First-principles data

Q: What does DFT-PBEsol give for Hf5Zr (P-6m2)?
A: The heat of formation is 0.00 eV/atom.

Task: estimate the PET-MAD-S 1.6 (machine-learned potential) result for CaMgS₂ (R-3m, no. 166).
Answer: heat of formation -2.08 eV/atom

Task: estimate the DFT (r2SCAN) result for LaOBiTe₂ (P4/nmm, no. 129).
Answer: heat of formation -1.72 eV/atom

Q: What does PET-OMat-S (machine-learned potential) give for Ge2STe (Cm)?
A: The heat of formation is -0.14 eV/atom.

Q: What does DFT-PBE give for Ti₃Co₃SiGe₂ (P-6, no. 174)?
A: The heat of formation is -0.65 eV/atom.

Q: What does RPBE give for NbWO4 (I-4m2) (remark: doubtful: it includes the strain energy of another functional's geometry)?
A: The heat of formation is -2.01 eV/atom.

Q: What does DFT-PBE give for Rb₃Ag₂AuC₆N₆ (P-1, no. 2)?
A: The heat of formation is -0.10 eV/atom.

Q: What does LAK give for Ta₅NbSb₂ (P-4m2, no. 115)?
A: The heat of formation is -0.16 eV/atom.

Q: What does DFT (LDA) give for InGaAlAs₃ (Pmm2, no. 25)?
A: The heat of formation is -0.33 eV/atom.

Q: What does DFT (LDA) give for MoW₂Se₃Te₃ (Cm, no. 8) (remark: doubtful: it includes the strain energy of another functional's geometry)?
A: The heat of formation is -0.37 eV/atom.

Q: What does DFT-PBE give for Rh₃Se₈ (R-3, no. 148)?
A: The heat of formation is -0.34 eV/atom.

Q: What does PET-OMAD-S (machine-learned potential) give for Li₅Mg (P-6m2, no. 187)?
A: The heat of formation is -0.01 eV/atom.

Task: estimate the DFT (LDA) result for CsRb3Pd2Bi2As2 (Amm2).
Answer: heat of formation -0.49 eV/atom

Q: What does DFT-PBE give for YLuV₂O₈ (I-4, no. 82)?
A: The heat of formation is -3.02 eV/atom.

Q: What does PW91 give for Hf₂TiZr₃N₄ (Cm, no. 8)?
A: The heat of formation is -1.56 eV/atom.

Q: What does MACE-MPA-0+D3(BJ) (machine-learned potential) give for an isolated sheet of Al₃In₂GaSe₆?
A: The heat of formation is -0.56 eV/atom.